## first transition structure for H3O⁺-assisted scission of the Sc-N bond of Sc(OH)F(H2O)-NHSc(OH)2(H2O), a molecular model of ScN, by HF in water, 3 further explicit waters, etchant at 1 mol/L, its parts already together, a path on which the metal first binds the new group; at this point: Sc-F forms
B3LYP-D4/C-PCM results
Sc-N distance (bond to the leaving group): 2.166 Å
magnitude of the imaginary frequency: 108 cm-1
Sc-F distance (forming bond): 2.967 Å
angle between the forming bond and the bond to the leaving group: 91 degrees